{"compound": "silanol-terminated SiO2(101) in the α-cristobalite structure, αOH = 4.9 OH/nm² (single silanols only)", "system": "reaction O-H* + SiMe3(NMe2) + H2O → O-SiMe3* + HNMe2 + H2O (first ligand exchange), 1.63 nm² supercell", "method": "HSE06-D3(BJ)//r²SCAN+rVV10", "remark": "r2SCAN+rVV10 missed its lab check on barriers; a lower path may exist", "energy barrier measured from an intermediate [eV]": 0.62, "ETS relative to separated reactants [eV]": -1.09, "backward barrier from the adsorbed products [eV]": 0.99, "energetic span δE, max(Ej − Ei) with state j after state i, desorption included [eV]": 1.01}
{"compound": "Si(100)-(2×1), with one H on each dimer atom", "system": "etch step (*Si)2SiBr2 + HBr(g) → (*Si)SiBr3 + *SiH (HBr breaking the Si-Si back bond; once the site has reacted with 1 HBr), 1.18 nm² cell", "method": "rev-vdW-DF2//r²SCAN+rVV10", "remark": "r2SCAN+rVV10 missed its lab check on barriers", "reaction barrier measured from the adsorbed initial state [eV]": 1.22, "TS energy relative to isolated reactants [eV]": 1.02, "reverse activation barrier [eV]": 1.56}
{"compound": "Si0.5Ge0.5(100)-(2×1), with one Cl on each dimer atom", "system": "etch step (*Ge)(*GeCl)(*Si)SiCl + Cl2(g) → (*Ge)(*Si)SiCl2 + *GeCl2 (Cl2 breaking the Si-Ge dimer bond), 1.22 nm² cell", "method": "HSE06-D3(BJ)//r²SCAN+rVV10", "remark": "r2SCAN+rVV10 missed its lab check on barriers; a lower path may exist; one random arrangement of the alloy", "reaction barrier with respect to the adsorbed reactant [eV]": 1.55, "transition state energy with respect to the separated reactants [eV]": 1.34, "reverse activation barrier, Ea,rev [eV]": 2.98, "overall activation energy, taken as the largest climb from any state to a later one [eV]": 1.55}
{"compound": "F/NH-terminated β-Si3N4(0001) (6.0 F/nm², 6.0 NH/nm²)", "system": "etch step (*N)2(*NH)SiF + HF(g) + HF(g) → (*N)2SiF2···*NH2 + HF(g) (HF adding across the Si-N back bond (to *NH), with a second HF as the proton's relay), cell area 1.50 nm²", "method": "rev-vdW-DF2//r²SCAN+rVV10", "remark": "r2SCAN+rVV10 missed its lab check on barriers; a lower path may exist", "reaction barrier measured from the adsorbed initial state [eV]": 0.92, "TS energy relative to isolated reactants [eV]": 0.27, "backward barrier from the surface-bound products [eV]": 0.40}